Calculated properties

r2SCAN+rVV10 predicts that cubic CaSe (100) on top of rhombohedral CuCrO₂ (1-102) has an interfacial work of separation of 0.637 J m-2, a shortest nearest-neighbour distance across the interface of 2.60 Å and a potential step due to the interface dipole of -0.439 eV.